First-principles data

[r2SCAN] Ba6Sb3O2 [I4/mmm, No. 139]: net magnetization = 0.00 μ_B/atom
[r2SCAN] Chevrel-phase LaMo6S8: bulk modulus = 89 GPa
[r2SCAN] Sc4HfN4 [R-3m, No. 166]: elongation ratio of the Wulff shape = 1, Wulff shape flatness = 1.12, surface area fraction of the dominant form on the equilibrium crystal shape = 81 %, weighted surface energy γ̄ (Wulff shape) = 1.445 J m-2, E_form (5 nm NP) = -1.741 eV atom⁻¹
[r2SCAN] BaIn2P2 [P63/mmc, No. 194]: mass density = 5.06 g/cm3, energy above the convex hull of competing phases = -13 meV/atom, cohesive energy = 3.49 eV atom⁻¹
[r²SCAN+rVV10] ZnIn2SeS3 [P1, No. 1]: bulk modulus = 41 GPa
[r2SCAN] TiIr7 [Fm-3m, No. 225], neutral vacant Ti site (Va_Ti): net magnetic moment of the vacancy supercell relative to the pristine supercell = 0.00 μ_B
[r²SCAN, against HSE06's band edges] ordered MgSn0.5Ge0.5N2 [Pmn21, No. 31], Cu interstitial defect (Cu_i): trap depth of the deepest defect level, relative to the nearest band edge = 0.21 eV
[r2SCAN] Sr2InOsO6 [P21/c, No. 14]: enthalpy of formation = -2.23 eV atom⁻¹
[r2SCAN] ordered Ga0.25Al1.75O3 [R-3, No. 148]: mass density = 4.33 g/cm3, energy above the convex hull of competing phases = 8 meV/atom, cohesive energy = 6.25 eV atom⁻¹
[G0W0@r²SCAN (with r²SCAN's spin-orbit coupling added)] Ca2ZrTiGe2O10 [P-1]: calculated smallest direct gap from G0W0 with spin-orbit coupling = 5.66 eV, calculated energy difference between the lowest direct and fundamental quasiparticle gaps (G₀W₀ including spin–orbit coupling) = 0.10 eV
[r2SCAN] Ta2NbC2 [C2/c, No. 15], (10-1)-oriented surface: adsorption energy E_ads of F at the r2SCAN level = -2.457 eV
[r2SCAN] Zr2Ti3Ge5O15 [Pmm2]: cell volume per atom = 13.1 A^3/atom
[r2SCAN] Ti5Al2C3 MAX phase, chromium dissolved at low concentration: Cr solution enthalpy = 0.84 eV, Cr dissolution enthalpy under solute-saturated conditions = 0.93 eV, volume change per Cr solute atom = -4.9 Å³
[the study of a defect (r²SCAN+rVV10, against HSE06's band edges, with one trapped carrier's self-interaction removed)] Pb2Ti3O8 [C2/m, No. 12], Co dopant on a Ti site (Co_Ti): E_form (mid-gap Fermi level, growth conditions favoring the defect) = -0.04 eV, ΔHf of the defect at EF = E_VBM + Eg/2 on its energetically preferred site, in its most favorable growth limit = -0.04 eV
[r2SCAN] TmZr5 [P-62m, No. 189], (30-31)-oriented surface: E_vac − EF = 3.26 eV
[r2SCAN] Cu4ZnAl5 [P-3m1, No. 164], (01-14)-oriented surface: E_vac − EF = 4.71 eV
[r2SCAN] CuNi3O6 [P-1]: surface area fraction of the dominant form on the equilibrium crystal shape = 19 %, Wulff shape flatness = 1.21
[r2SCAN] CoSi15(CN2)8N16 [P1, No. 1]: mass density = 2.32 g/cm3, energy above the convex hull of competing phases = 132 meV/atom, cohesive energy = 5.83 eV atom⁻¹
[r²SCAN, against HSE06's band edges] La3YO6 [R-3, No. 148], P interstitial defect (P_i): donor transition level below the conduction band minimum = 2.17 eV, acceptor level position above Ev = 3.21 eV, trap depth of the deepest defect level, relative to the nearest band edge = 2.32 eV
[r2SCAN] Ta2Te [P4/nmm, No. 129]: cell volume per atom = 22.2 A^3/atom
[r²SCAN+rVV10] Y4OsTe [Pnma, No. 62]: cell volume per atom = 26.4 A^3/atom
[PBEsol] W2B [I4/mcm]: enthalpy of formation = -0.30 eV atom⁻¹; vs observed: formation enthalpy = -66.9 kJ/mol (tetragonal, 298 K)
[r2SCAN] Ca6Al2O [C2/m, No. 12], (31-1)-oriented surface: surface formation energy = 0.60 J m-2
[HSE06] β-HfNBr [R-3m]: calculated direct band gap = 3.49 eV, calculated energy gap including spin-orbit interaction = 2.76 eV